First-principles data

ordered Cd0.75Zn0.25Te (space group I-42m)
functional: the study of doping limits (r2SCAN+rVV10, against HSE06's band edges)
n-type dopability limit below the conduction-band minimum (CBM): -0.10 eV
E_pin(p-type) − E_VBM: -0.35 eV

Ag3BO3 (silver orthoborate) (space group R-3c)
functional: DD-r2SCANH with spin-orbit coupling
calculated band gap: 2.77 eV

B2 LaZn
functional: DFT (r2SCAN)
average formation energy E_f for a vacancy set: 1.25 eV

ordered Hf0.5Zr0.5RuH3 (space group Amm2)
functional: DFT (r2SCAN)
shear modulus: 72 GPa
Young's modulus (Y): 188 GPa